Cd3ZnS4 (P-43m); r2SCAN; electron-phonon coupling λ with 0.05 holes per atom in r2SCAN: 0.121; logarithmic mean energy of the phonons that couple with 0.05 holes per atom in r2SCAN: 9.9 meV; superconducting temperature by anisotropic theory with 0.05 holes per atom in r2SCAN: 0.0 K; superconducting temperature with 0.05 holes per atom in r2SCAN: 0.0 K
chalcopyrite CdSiAs2; r2SCAN; electron-phonon coupling λ with 0.05 holes per atom in r2SCAN: 0.391; logarithmic mean energy of the phonons that couple with 0.05 holes per atom in r2SCAN: 15.4 meV; superconducting temperature by anisotropic theory with 0.05 holes per atom in r2SCAN: 0.6 K; superconducting temperature with 0.05 holes per atom in r2SCAN: 0.5 K